Relaxed structures from a DFT study of Ga on Sb's site in GaSb (F-43m)

They can include metastable forms and reference structures, such as a clean host or a free molecule. Learned potentials proposed many of the starting structures, and made any amorphous part.

A periodic cell (Ga129Sb127, net moment 2 μB), relaxed in r2SCAN:
256
Lattice="-12.2643 12.2643 12.2643 12.2643 -12.2643 12.2643 12.2643 12.2643 -12.2643" pbc="T T T"
Sb 10.732 10.73 -10.731
Ga 12.264 12.261 -9.196
Sb 7.664 10.732 -7.663
Sb 13.797 10.728 -7.666
Ga 6.13 9.2 -6.13
Ga 12.264 9.193 -6.133
Ga 9.195 12.263 -6.128
Ga 6.131 15.331 -6.129
Sb 4.598 4.601 -4.598
Sb 16.865 4.6 -4.601
Sb 7.663 7.667 -4.597
Sb 13.798 7.668 -4.597
Sb 4.594 10.735 -4.592
Sb 10.73 10.732 -4.598
Sb 7.659 13.799 -4.592
Sb 4.597 16.861 -4.595
Ga 3.065 3.066 -3.065
Ga 6.13 6.134 -3.064
Ga 12.264 6.131 -3.071
Ga 18.394 6.13 -3.068
Ga 9.196 9.2 -3.064
Ga 6.116 12.271 -3.051
Ga 9.194 15.332 -3.062
Ga 6.13 18.394 -3.063
Ga 3.067 21.458 -3.062
Ga 3.065 15.331 -3.045
Sb 4.601 1.534 -1.534
Sb 10.732 1.533 -1.535
Sb 16.863 1.533 -1.535
Sb 1.533 4.601 -1.532
Sb 7.665 4.6 -1.533
Sb 13.797 4.598 -1.536
Sb 4.594 7.672 -1.529
Sb 10.73 7.666 -1.532
Sb 1.543 10.748 -1.517
Sb 7.658 10.737 -1.527
Sb 4.566 13.782 -1.498
Sb 1.515 16.832 -1.498
Sb 7.659 16.861 -1.528
Sb 4.596 19.923 -1.528
Ga 9.199 0.001 0
Ga 21.463 0 0.001
Ga 0.001 3.066 0.002
Ga 6.132 3.066 0.001
Ga 12.264 3.068 -0.003
Ga 18.396 3.065 -0.002
Ga 3.06 6.137 0.005
Ga 9.195 6.136 -0.001
Ga 15.329 6.132 -0.002
Ga 6.115 9.213 0.008
Ga 12.264 9.199 0.001
Ga 9.191 12.27 0.007
Ga 6.104 15.335 0.007
Ga 3.069 18.368 0.007
Ga 0.006 21.455 0.006
Ga 2.928 12.36 0.094
Ga 0.094 15.19 0.094
Sb 4.598 -1.536 1.534
Sb 10.733 -1.531 1.533
Sb 16.865 -1.535 1.534
Sb 1.534 1.533 1.534
Sb 7.665 1.533 1.534
Sb 13.798 1.534 1.533
Sb 19.929 1.534 1.533
Sb -1.532 4.601 1.533
Sb 4.598 4.601 1.533
Sb 10.73 4.601 1.534
Sb 16.863 4.599 1.531
Sb 1.531 7.68 1.532
Sb 7.659 7.672 1.535
Sb 13.798 7.665 1.533
Sb -1.518 10.747 1.544
Sb 10.73 10.732 1.534
Sb 4.566 10.767 1.518
Sb 7.652 13.8 1.536
Sb -1.498 16.831 1.516
Sb 1.535 19.917 1.535
Ga 1.553 13.82 1.554
Sb 4.583 16.848 1.569
Ga 0.093 12.36 2.928
Ga 2.953 15.213 2.953
Ga 9.199 -3.065 3.066
Ga 15.329 -3.065 3.067
Ga 6.132 -0.003 3.065
Ga 12.265 0.001 3.067
Ga 18.397 0.001 3.066
Ga -3.065 3.066 3.066
Ga 3.067 3.066 3.067
Ga 9.199 3.065 3.067
Ga 15.331 3.067 3.066
Ga 0.004 6.137 3.061
Ga 6.131 6.134 3.067
Ga 12.265 6.132 3.066
Ga 3.066 9.219 3.066
Ga 9.194 9.202 3.068
Ga 6.104 12.27 3.071
Ga 12.261 12.264 3.068
Ga -3.046 15.331 3.066
Ga 9.189 15.329 3.065
Ga 0.006 18.368 3.07
Ga 6.127 18.392 3.059
Ga -3.063 21.458 3.068
Ga 3.064 21.453 3.065
Sb 4.6 -4.602 4.6
Sb 10.73 -4.6 4.598
Sb 16.862 -4.598 4.601
Sb 7.664 -1.534 4.598
Sb 13.797 -1.532 4.602
Sb -1.535 1.534 4.601
Sb 4.598 1.531 4.599
Sb 10.732 1.533 4.602
Sb 16.863 1.533 4.601
Sb -4.599 4.601 4.598
Sb 1.533 4.601 4.599
Sb 7.666 4.598 4.601
Sb 13.797 4.598 4.601
Sb -1.529 7.672 4.595
Sb 4.597 7.669 4.598
Sb 10.731 7.664 4.601
Sb -4.593 10.735 4.595
Sb 7.659 10.736 4.597
Sb 1.517 10.767 4.567
Sb -1.499 13.782 4.567
Sb 4.585 13.833 4.586
Sb 1.569 16.848 4.583
Sb -4.596 16.862 4.598
Sb -1.529 19.923 4.596
Ga 15.328 -6.133 6.132
Ga 6.129 -3.069 6.13
Ga 12.261 -3.068 6.131
Ga 3.065 -0.003 6.132
Ga 9.197 -0.003 6.131
Ga 15.325 0.004 6.137
Ga 0 3.066 6.133
Ga 6.131 3.064 6.131
Ga 12.268 3.061 6.137
Ga -3.065 6.134 6.131
Ga 3.066 6.135 6.131
Ga 9.199 6.13 6.134
Ga 15.331 6.131 6.135
Ga -6.131 9.2 6.131
Ga 0.006 9.213 6.117
Ga 6.13 9.201 6.13
Ga 12.263 9.196 6.136
Ga -3.052 12.27 6.117
Ga 3.071 12.27 6.104
Ga 9.193 12.265 6.131
Ga -6.13 15.331 6.131
Ga 0.006 15.335 6.104
Ga 6.128 15.323 6.129
Ga -3.064 18.394 6.13
Ga 3.059 18.392 6.128
Sb 10.73 -7.666 7.665
Sb 7.663 -4.602 7.663
Sb 13.794 -4.599 7.665
Sb 4.598 -1.534 7.664
Sb 10.729 -1.536 7.663
Sb 1.533 1.533 7.666
Sb 7.664 1.529 7.665
Sb 13.795 1.531 7.68
Sb -1.533 4.6 7.665
Sb 4.6 4.598 7.666
Sb 10.735 4.594 7.672
Sb -4.597 7.667 7.664
Sb 1.535 7.672 7.66
Sb 7.667 7.663 7.668
Sb 13.799 7.659 7.672
Sb -7.664 10.732 7.665
Sb -1.528 10.736 7.659
Sb 4.596 10.736 7.659
Sb 10.731 10.731 7.667
Sb -4.593 13.799 7.659
Sb 1.535 13.8 7.652
Sb 7.668 13.799 7.669
Sb -1.529 16.861 7.659
Ga 9.2 -9.199 9.2
Ga 12.261 -6.133 9.197
Ga 3.065 -3.065 9.2
Ga 9.194 -3.07 9.195
Ga 15.32 -3.063 9.201
Ga 0 0 9.2
Ga 6.13 -0.004 9.197
Ga 12.253 -0.011 9.209
Ga 3.066 3.065 9.2
Ga 9.199 3.056 9.2
Ga -0.001 6.136 9.196
Ga 6.133 6.13 9.2
Ga 12.27 6.117 9.213
Ga -3.065 9.2 9.197
Ga 3.067 9.202 9.194
Ga 9.199 9.197 9.2
Ga -6.129 12.263 9.196
Ga 0.006 12.271 9.191
Ga 6.131 12.265 9.194
Ga -3.062 15.332 9.194
Ga 3.065 15.329 9.189
Sb 10.733 -10.731 10.734
Sb 7.664 -7.666 10.731
Sb 4.598 -4.6 10.731
Sb 10.729 -4.601 10.729
Sb 1.533 -1.531 10.734
Sb 7.662 -1.536 10.729
Sb -1.535 1.533 10.733
Sb 4.601 1.533 10.733
Sb 10.744 1.544 10.745
Sb 1.534 4.601 10.73
Sb 7.671 4.594 10.735
Sb -1.533 7.666 10.731
Sb 4.6 7.665 10.732
Sb 10.736 7.659 10.737
Sb -10.731 10.73 10.733
Sb -4.598 10.732 10.731
Sb 1.533 10.732 10.73
Sb 7.666 10.731 10.732
Ga 9.197 -6.133 12.262
Ga 6.13 -3.067 12.262
Ga 12.254 -3.055 12.254
Ga 3.066 0.001 12.266
Ga 9.208 -0.011 12.253
Ga -0.003 3.068 12.265
Ga 6.137 3.061 12.269
Ga -3.071 6.131 12.265
Ga 3.066 6.132 12.266
Ga 9.212 6.116 12.271
Ga -6.134 9.193 12.265
Ga 0.001 9.2 12.264
Ga 6.136 9.196 12.263
Ga -9.197 12.261 12.265
Ga 3.067 12.264 12.262
Sb 7.665 -4.599 13.794
Sb 4.601 -1.532 13.798
Sb 1.532 1.534 13.799
Sb 7.679 1.531 13.796
Sb -1.536 4.598 13.798
Sb 4.601 4.598 13.798
Sb -4.597 7.668 13.799
Sb 1.532 7.665 13.798
Sb 7.671 7.659 13.799
Ga 6.131 -6.133 15.329
Ga 3.066 -3.065 15.33
Ga 9.2 -3.064 15.321
Ga 6.137 0.004 15.326
Ga 3.065 3.067 15.332
Ga -0.003 6.132 15.33
Ga 6.134 6.131 15.332
Sb 4.6 -4.598 16.863
Sb 1.534 -1.534 16.866
Sb -1.536 1.533 16.863
Sb 4.6 1.533 16.863
Sb -4.602 4.6 16.865
Sb 1.53 4.599 16.864
Ga 3.065 0.001 18.397
Ga -0.003 3.065 18.397
Ga -3.069 6.13 18.394
Sb 1.532 1.534 19.93
Ga 0 0 21.464

A periodic cell (Ga129Sb127), relaxed in HSE06:
256
Lattice="-12.2812 12.2812 12.2812 12.2812 -12.2812 12.2812 12.2812 12.2812 -12.2812" pbc="T T T"
Sb 10.748 10.747 -10.745
Ga 9.219 9.215 -9.202
Sb 10.75 7.674 -7.671
Sb 7.676 10.747 -7.673
Ga 9.211 6.148 -6.129
Ga 6.143 9.214 -6.133
Ga 12.282 9.211 -6.139
Ga 9.211 12.283 -6.138
Ga 6.143 15.354 -6.141
Sb 4.607 4.603 -4.603
Sb 10.747 4.604 -4.605
Sb 16.886 4.603 -4.605
Sb 7.676 7.681 -4.596
Sb 13.816 7.673 -4.605
Sb 4.605 10.747 -4.603
Sb 10.745 10.745 -4.604
Sb 7.675 13.817 -4.604
Sb 4.607 16.886 -4.605
Ga 3.07 3.071 -3.068
Ga 6.14 6.14 -3.068
Ga 12.281 6.137 -3.07
Ga 18.421 6.139 -3.07
Ga 3.07 9.211 -3.067
Ga 9.209 9.214 -3.063
Ga 15.352 9.203 -3.069
Ga 6.139 12.283 -3.067
Ga 12.277 12.277 -3.066
Ga 3.072 15.352 -3.07
Sb 16.885 1.536 -1.536
Sb 1.535 4.605 -1.533
Sb 7.676 4.603 -1.537
Sb 13.816 4.603 -1.535
Sb 4.605 7.675 -1.533
Sb 10.744 7.673 -1.535
Sb 1.535 10.744 -1.534
Sb 7.674 10.748 -1.531
Sb 13.811 10.738 -1.537
Sb 4.603 13.815 -1.532
Sb 10.743 13.816 -1.535
Sb 1.537 16.884 -1.533
Ga 3.073 0.002 -0.001
Ga 15.351 0.001 -0.002
Ga 21.492 0.002 0.004
Ga -0.001 3.073 0.003
Ga 6.141 3.07 -0.002
Ga 12.28 3.068 -0.003
Ga 18.422 3.073 0.001
Ga 3.066 6.145 0.001
Ga 9.208 6.138 -0.001
Ga 15.351 6.139 0
Ga 6.137 9.212 0.003
Ga 12.277 9.203 0.003
Ga 3.063 12.283 0.004
Ga 9.208 12.28 0.004
Ga 6.138 15.351 0.001
Ga 3.072 18.421 0
Ga 0.007 21.495 0.003
Sb 4.609 -1.533 1.534
Sb 16.886 -1.532 1.536
Sb 1.536 1.536 1.535
Sb 7.678 1.532 1.533
Sb 13.817 1.536 1.534
Sb 19.959 1.537 1.538
Sb -1.535 4.609 1.537
Sb 4.604 4.606 1.534
Sb 10.743 4.601 1.534
Sb 16.889 4.607 1.536
Sb 1.528 7.683 1.535
Sb 7.674 7.675 1.535
Sb 13.81 7.666 1.536
Sb 4.601 10.746 1.537
Sb 10.744 10.744 1.536
Sb 1.524 13.816 1.535
Sb 7.673 13.814 1.538
Sb 4.603 16.884 1.536
Sb 1.544 19.963 1.536
Sb -1.522 16.885 1.561
Ga 3.077 -3.067 3.069
Ga 15.355 -3.067 3.074
Ga 0.002 0.002 3.071
Ga 6.144 -0.001 3.068
Ga 12.284 -0.001 3.069
Ga 18.425 0.002 3.071
Ga -3.067 3.075 3.074
Ga 3.069 3.072 3.069
Ga 9.211 3.066 3.068
Ga 15.354 3.071 3.068
Ga 6.138 6.141 3.069
Ga 12.277 6.133 3.069
Ga -0.005 6.151 3.072
Ga 3.06 9.216 3.072
Ga 9.209 9.208 3.071
Ga 15.343 9.199 3.071
Ga -0.036 12.289 3.062
Ga 6.136 12.277 3.074
Ga 12.277 12.273 3.079
Ga 3.063 15.347 3.068
Ga 9.208 15.347 3.071
Ga 0.011 18.429 3.071
Ga 6.139 18.419 3.068
Sb 10.745 -4.607 4.606
Sb 16.884 -4.6 4.614
Sb 1.536 -1.536 4.605
Sb 7.676 -1.538 4.604
Sb 13.817 -1.535 4.606
Sb -1.531 1.535 4.61
Sb 4.605 1.535 4.603
Sb 10.748 1.534 4.604
Sb 16.89 1.537 4.603
Sb -4.604 4.609 4.606
Sb 1.534 4.608 4.606
Sb 7.676 4.605 4.603
Sb 13.819 4.605 4.604
Sb -1.545 7.692 4.596
Sb 4.602 7.676 4.606
Sb 10.746 7.675 4.605
Sb 7.675 10.741 4.61
Sb 13.817 10.741 4.61
Sb 1.519 10.755 4.596
Sb 4.601 13.814 4.606
Sb 10.744 13.815 4.608
Sb -1.573 13.85 4.568
Sb -4.58 16.885 4.619
Sb 1.535 16.885 4.607
Sb 7.674 16.882 4.603
Sb 4.605 19.954 4.604
Ga 15.352 -6.142 6.149
Ga 6.143 -3.078 6.137
Ga 12.282 -3.072 6.14
Ga 3.074 -0.004 6.137
Ga 9.219 -0.009 6.137
Ga 15.358 0.001 6.137
Ga 0.004 3.075 6.145
Ga 6.147 3.063 6.134
Ga 12.288 3.067 6.137
Ga 3.068 6.142 6.143
Ga 9.214 6.136 6.137
Ga 15.354 6.14 6.141
Ga -3.069 6.151 6.136
Ga -0.006 9.217 6.135
Ga 6.135 9.207 6.145
Ga 12.28 9.209 6.142
Ga -3.079 12.289 6.105
Ga 3.06 12.28 6.136
Ga 9.209 12.28 6.144
Ga -0.016 15.346 6.125
Ga 6.137 15.349 6.14
Ga 3.07 18.418 6.141
Sb 10.744 -7.676 7.679
Sb 7.676 -4.615 7.67
Sb 13.816 -4.605 7.678
Sb 4.603 -1.543 7.671
Sb 10.75 -1.54 7.677
Sb 1.539 1.525 7.68
Sb 7.681 1.529 7.669
Sb 13.825 1.534 7.67
Sb -1.535 4.608 7.676
Sb 4.614 4.596 7.679
Sb 10.754 4.608 7.671
Sb -4.607 7.683 7.669
Sb 1.533 7.677 7.674
Sb 7.685 7.672 7.68
Sb 13.818 7.676 7.676
Sb -7.675 10.744 7.676
Sb 4.602 10.745 7.676
Sb 10.746 10.746 7.677
Sb -1.545 10.755 7.66
Sb -4.606 13.816 7.665
Sb 1.528 13.817 7.669
Sb 7.674 13.817 7.677
Ga 9.209 -9.21 9.214
Ga 12.281 -6.141 9.214
Ga 9.211 -3.082 9.203
Ga 6.177 -0.042 9.194
Ga 12.293 0 9.203
Ga 9.253 3.033 9.194
Ga -3.072 3.072 9.211
Ga 3.071 3.073 9.212
Ga -6.14 6.145 9.207
Ga 0.001 6.142 9.21
Ga 6.137 6.14 9.212
Ga 12.289 6.139 9.212
Ga -9.208 9.211 9.211
Ga -3.069 9.216 9.201
Ga 3.068 9.209 9.21
Ga 9.214 9.215 9.215
Ga -6.137 12.283 9.204
Ga -0.005 12.28 9.201
Ga 6.138 12.283 9.211
Ga 12.277 12.282 9.218
Ga -3.073 15.347 9.204
Ga 3.066 15.35 9.207
Sb 7.676 -7.674 10.749
Sb 4.607 -4.608 10.748
Sb 10.747 -4.606 10.747
Sb 7.701 -1.549 10.747
Sb 4.605 1.463 10.746
Sb 10.759 1.509 10.747
Sb -4.607 4.606 10.745
Sb 7.748 4.605 10.746
Sb -7.674 7.675 10.746
Sb -1.535 7.676 10.743
Sb 10.754 7.681 10.744
Sb -10.744 10.747 10.746
Sb -4.604 10.746 10.742
Sb 1.534 10.745 10.743
Sb 7.676 10.749 10.746
Sb -7.673 13.815 10.744
Sb -1.535 13.814 10.742
Sb 10.743 -10.745 10.75
Sb 1.538 4.596 10.755
Sb 4.614 7.673 10.755
Ga 5.965 3.245 12.107
Ga 9.208 -6.134 12.285
Ga 6.137 -3.06 12.278
Ga 12.265 -3.054 12.287
Ga 3.053 -0.042 12.318
Ga 9.102 0.108 12.293
Ga -0.007 3.063 12.288
Ga 12.271 3.074 12.278
Ga -3.072 6.141 12.279
Ga 3.071 6.14 12.279
Ga 9.253 6.157 12.318
Ga -6.139 9.212 12.279
Ga 0.004 9.207 12.276
Ga 6.147 9.217 12.288
Ga -3.067 12.277 12.277
Sb 7.675 -4.595 13.817
Sb 4.606 -1.549 13.842
Sb 10.708 -1.498 13.782
Sb 1.528 1.529 13.822
Sb -1.539 4.605 13.817
Sb -4.606 7.675 13.815
Sb 1.539 7.672 13.826
Sb 7.681 7.682 13.822
Sb -1.531 10.741 13.816
Sb 4.605 4.605 13.889
Ga 7.865 1.346 14.005
Ga 6.152 0.108 15.243
Ga 9.102 3.059 15.243
Ga 6.144 -6.134 15.349
Ga 9.202 -3.035 15.343
Ga -3.07 9.208 15.35
Ga 3.053 3.033 15.394
Ga -0.004 6.136 15.356
Ga 6.177 6.157 15.394
Sb 7.641 -1.498 16.85
Sb 4.606 -4.606 16.889
Sb 4.606 1.509 16.901
Sb 1.529 4.608 16.895
Ga 6.145 -3.054 18.406
Ga 3.062 0 18.434
Ga -0.004 3.067 18.429
Ga 6.137 3.074 18.412
Ga -3.072 6.133 18.418
Sb 1.529 1.534 19.966

A periodic cell (Ga129Sb127, charge -2), relaxed in HSE06:
256
Lattice="-12.2812 12.2812 12.2812 12.2812 -12.2812 12.2812 12.2812 12.2812 -12.2812" pbc="T T T"
Ga 9.21 9.207 -9.205
Ga 12.282 12.278 -9.212
Sb 7.675 10.746 -7.673
Sb 13.816 10.74 -7.678
Ga 9.209 6.142 -6.139
Ga 6.133 9.218 -6.132
Ga 12.275 9.207 -6.14
Ga 9.211 12.286 -6.141
Ga 6.14 15.357 -6.136
Sb 4.605 4.608 -4.605
Sb 7.673 7.678 -4.603
Sb 13.816 7.677 -4.604
Sb 4.602 10.749 -4.594
Sb 10.743 10.746 -4.605
Sb 7.677 13.817 -4.607
Sb 4.601 16.883 -4.598
Ga 3.068 3.075 -3.068
Ga 9.21 3.076 -3.074
Ga 6.133 6.149 -3.063
Ga 12.275 6.141 -3.074
Ga 18.414 6.134 -3.078
Ga 9.202 9.218 -3.063
Ga 15.346 9.211 -3.07
Ga 6.129 12.303 -3.058
Ga 12.276 12.283 -3.068
Ga 3.074 15.356 -3.035
Sb 4.602 1.536 -1.532
Sb 1.535 4.612 -1.533
Sb 7.675 4.608 -1.535
Sb 13.816 4.603 -1.541
Sb 4.603 7.686 -1.532
Sb 10.743 7.676 -1.535
Sb 7.665 10.748 -1.532
Sb 1.564 10.769 -1.512
Sb 4.582 13.787 -1.512
Sb 10.739 13.816 -1.533
Sb 7.668 16.883 -1.531
Sb 4.601 19.95 -1.531
Sb 1.535 23.021 -1.533
Ga 3.069 -0.003 0.001
Ga 9.212 0.002 -0.004
Ga 15.35 0.001 -0.003
Ga 21.493 -0.004 0.002
Ga 0 3.074 0.001
Ga 6.138 3.075 0.002
Ga 12.282 3.069 -0.003
Ga 18.419 3.068 -0.004
Ga 9.211 6.14 0.005
Ga 15.349 6.139 -0.004
Ga 3.064 6.157 0.006
Ga 6.128 9.223 0.022
Ga 12.276 9.213 0.002
Ga 9.194 12.287 0.006
Ga 6.105 15.356 -0.004
Ga 3.074 18.387 -0.004
Ga 0.005 21.476 0.006
Ga 2.944 12.407 0.126
Ga 0.125 15.225 0.126
Sb 10.748 -1.532 1.534
Sb 16.883 -1.532 1.536
Sb 1.535 1.535 1.535
Sb 7.675 1.535 1.535
Sb 13.816 1.535 1.535
Sb 19.956 1.535 1.535
Sb -1.534 4.612 1.535
Sb 4.603 4.612 1.536
Sb 10.748 4.603 1.536
Sb 16.883 4.603 1.534
Sb 1.535 7.699 1.535
Sb 7.677 7.674 1.536
Sb 13.816 7.676 1.535
Sb 10.739 10.748 1.536
Sb 4.582 10.769 1.506
Ga 1.534 13.816 1.535
Sb 7.652 13.816 1.535
Sb 1.535 19.934 1.535
Sb -1.534 23.021 1.535
Sb -1.513 10.769 1.565
Sb 4.582 16.863 1.565
Ga 0.125 12.407 2.945
Ga 2.944 15.225 2.944
Ga 6.128 18.41 3.049
Ga 15.349 -3.068 3.075
Ga 6.138 -0.004 3.068
Ga 12.282 0.001 3.074
Ga 18.419 0.002 3.075
Ga -3.069 3.075 3.068
Ga 3.069 3.074 3.07
Ga 9.212 3.068 3.075
Ga 15.35 3.069 3.074
Ga 6.14 6.145 3.076
Ga 12.283 6.139 3.075
Ga 0.005 6.157 3.065
Ga 3.074 9.245 3.075
Ga 9.206 9.211 3.076
Ga 6.105 12.277 3.075
Ga 12.277 12.282 3.07
Ga 9.194 15.346 3.065
Ga -3.036 15.356 3.075
Ga -0.005 18.387 3.075
Ga 3.064 21.476 3.065
Sb 10.743 -4.606 4.605
Sb 16.886 -4.605 4.608
Sb 7.675 -1.537 4.605
Sb 13.816 -1.533 4.612
Sb -1.533 1.536 4.603
Sb 4.602 1.534 4.603
Sb 10.748 1.535 4.612
Sb 16.884 1.535 4.612
Sb -4.605 4.608 4.605
Sb 1.535 4.612 4.604
Sb 7.676 4.605 4.608
Sb 13.816 4.603 4.612
Sb -1.533 7.686 4.603
Sb 4.601 7.683 4.602
Sb 10.746 7.675 4.608
Sb -4.595 10.749 4.603
Sb 7.668 10.75 4.602
Sb 1.505 10.769 4.583
Sb -1.513 13.787 4.583
Sb 4.582 13.846 4.582
Sb 10.739 13.816 4.604
Sb -4.599 16.883 4.602
Sb 1.564 16.863 4.582
Sb 7.664 16.884 4.603
Sb -1.532 19.95 4.602
Sb 4.602 19.946 4.603
Ga 15.346 -6.141 6.141
Ga 6.133 -3.078 6.134
Ga 12.275 -3.07 6.145
Ga 3.068 -0.004 6.139
Ga 9.21 -0.006 6.145
Ga 0.002 3.075 6.139
Ga 6.14 3.066 6.141
Ga -3.064 6.149 6.134
Ga 3.075 6.145 6.141
Ga 9.217 6.134 6.149
Ga 15.357 6.141 6.145
Ga -6.133 9.218 6.134
Ga 0.021 9.223 6.129
Ga 6.141 9.21 6.142
Ga 12.285 9.211 6.141
Ga -3.059 12.303 6.129
Ga 3.074 12.277 6.106
Ga 9.206 12.276 6.141
Ga 6.128 15.33 6.129
Ga -6.137 15.357 6.141
Ga -0.005 15.356 6.106
Ga 3.048 18.41 6.129
Ga 15.345 0.006 6.157
Ga 12.286 3.065 6.157
Sb 10.743 -7.676 7.675
Sb 7.673 -4.608 7.674
Sb 13.816 -4.607 7.675
Sb 4.605 -1.537 7.675
Sb 10.749 -1.531 7.683
Sb 1.535 1.535 7.676
Sb 7.674 1.535 7.675
Sb 13.816 1.535 7.699
Sb -1.535 4.608 7.675
Sb 4.607 4.605 7.677
Sb 10.748 4.603 7.687
Sb -4.604 7.678 7.674
Sb 1.535 7.674 7.677
Sb 7.677 7.674 7.678
Sb 13.816 7.677 7.675
Sb -7.674 10.746 7.675
Sb -1.533 10.748 7.665
Sb 4.601 10.75 7.669
Sb 10.746 10.744 7.676
Sb -4.607 13.817 7.677
Sb 1.535 13.816 7.653
Sb 7.677 13.816 7.677
Sb -1.532 16.883 7.669
Sb 4.602 16.884 7.665
Ga 12.275 -6.136 9.211
Ga 9.209 -3.072 9.21
Ga 15.329 -3.059 9.223
Ga 6.144 -0.006 9.211
Ga 12.276 -0.004 9.246
Ga 9.222 3.049 9.223
Ga -3.075 3.076 9.211
Ga 3.074 3.068 9.213
Ga -6.14 6.142 9.21
Ga 0.004 6.14 9.211
Ga 6.148 6.134 9.218
Ga 12.302 6.129 9.223
Ga -9.206 9.207 9.211
Ga -3.064 9.218 9.203
Ga 3.075 9.211 9.207
Ga 9.217 9.203 9.218
Ga -6.141 12.286 9.211
Ga 0.005 12.287 9.195
Ga 6.14 12.276 9.207
Ga 12.283 12.277 9.213
Ga 3.064 15.346 9.195
Ga 9.211 15.347 9.211
Sb 10.748 -10.747 10.749
Sb 7.675 -7.676 10.744
Sb 4.605 -4.606 10.744
Sb 10.749 -4.598 10.75
Sb 1.534 -1.532 10.749
Sb 4.611 1.535 10.748
Sb 1.536 4.603 10.749
Sb 7.686 4.603 10.749
Sb -1.535 7.676 10.744
Sb 4.607 7.675 10.747
Sb 10.748 7.665 10.749
Sb -4.605 10.746 10.744
Sb 1.535 10.748 10.74
Sb 7.676 10.744 10.746
Sb -1.534 13.816 10.74
Sb 4.603 13.816 10.74
Sb 7.682 -1.531 10.75
Sb 10.769 1.565 10.769
Sb 13.786 4.582 10.769
Ga 9.21 -6.136 12.276
Ga 6.144 -3.07 12.276
Ga 12.276 -3.036 12.277
Ga 3.073 0.001 12.282
Ga 9.245 -0.004 12.277
Ga -0.004 3.069 12.282
Ga 6.156 3.065 12.287
Ga -3.075 6.141 12.276
Ga 3.074 6.139 12.284
Ga 9.222 6.129 12.303
Ga -6.141 9.206 12.276
Ga 0.002 9.213 12.277
Ga 6.14 9.211 12.286
Sb 7.674 -4.607 13.816
Sb 4.611 -1.533 13.816
Sb 1.535 1.535 13.817
Sb 7.698 1.535 13.817
Sb -1.542 4.603 13.816
Sb 4.611 4.603 13.817
Sb 10.769 4.582 13.787
Sb -4.605 7.677 13.816
Sb 1.535 7.676 13.817
Sb 7.674 7.677 13.817
Sb -7.678 10.74 13.816
Ga 6.14 -6.141 15.347
Ga 3.074 -3.068 15.349
Ga 9.222 -3.059 15.33
Ga 6.157 0.006 15.346
Ga -0.005 6.139 15.349
Ga -3.071 9.211 15.347
Ga 3.073 3.069 15.351
Ga 6.144 6.141 15.357
Sb 4.607 -4.605 16.887
Sb 1.536 -1.532 16.884
Sb 4.611 1.535 16.885
Sb 1.534 4.603 16.884
Ga 3.074 0.002 18.42
Ga -0.005 3.068 18.42
Ga -3.079 6.134 18.415
Sb 1.535 1.535 19.957
